Simulation summary

Calculations on interstitial H near the interface of amorphous Al2O3 on SnO(001) (in SnO, 0.0 Å from interface 1, +1 charge state attached to 1 O, -1 charge state attached to 1 Sn) with TASK (remark: one site in one model; shallow levels aren't counted; its depth differs with its charge) yield a stable charge across the gap of SnO of 1 e.